Computed values

At the r2SCAN+rVV10 level, the (221) surface plane of Pd3LaS4 [No. 223] shows a surface formation energy of 1.1 J m⁻².

According to r2SCAN+rVV10, the (001) surface plane of Be2BaN2 [No. 140] (same facet, different termination) (remark: may be polar) has a surface formation energy of 1.8 J m⁻².

According to r2SCAN+rVV10, the (111) surface plane of tin disulfide (SnS2) [No. 227] (same facet, different termination) has a surface formation energy of 0.5 J m⁻².

At the r2SCAN+rVV10 level, the (210) surface plane of Zr5Te4 [No. 87] shows a surface formation energy of 0.8 J m⁻².

According to r2SCAN+rVV10, the (010) surface plane of ZrSiS4 [No. 2] has a surface formation energy of 0.3 J m⁻².

At the r2SCAN meta-GGA level, the (001) surface of BaPt2Si2 [I4/mmm] (another cut) shows a surface formation energy of 0.9 J m⁻².

At the r2SCAN meta-GGA level, the (110) surface plane of CsCl-type lanthanum monosulfide shows a surface formation energy of 0.8 J m⁻².

At the r2SCAN+rVV10 level, the (0001) surface plane of Al2Pt2RaLi [No. 164] shows a surface formation energy of 0.9 J m⁻².

At the r2SCAN meta-GGA level, the (100) surface plane of La2ON [No. 141] shows a surface formation energy of 0.8 J m⁻².

At the r2SCAN meta-GGA level, the (101) surface plane of RhScSi [No. 62] shows a surface formation energy of 1.6 J m⁻².

According to r2SCAN+rVV10, the (01-12) surface plane of Lu3SbS6 [No. 146] has a surface formation energy of 0.6 J m⁻².

According to DFT (PBE), the (331) surface plane of Ga2PtLi [No. 225] has a surface formation energy of 0.8 J m⁻².

At the r2SCAN meta-GGA level, the (103) surface plane of Ni2YGe2 [No. 139] (non-spin-polarized) shows a surface formation energy of 1.2 J m⁻².

At the DFT (PBE) level, the (110) surface plane of CuHf2Sb3 [No. 115] (same facet, different termination) shows a surface formation energy of 1.0 J m⁻².

According to r2SCAN+rVV10, the (001) surface of HfGeSe [P4/nmm] has a surface formation energy of 0.5 J m⁻².

At the r2SCAN meta-GGA level, the (112) surface of ThRhSi3 [I4mm] shows a surface formation energy of 1.4 J m⁻².